Calculated properties

tetragonal La2CaSbN in P4/mmm / HSE12 / DOS within ~0.4 eV of EF 0.477 states/eV per atom
hexagonal Al3N2As in P63mc / r²SCAN / DOS within ~0.4 eV of EF 0.083 states/eV per atom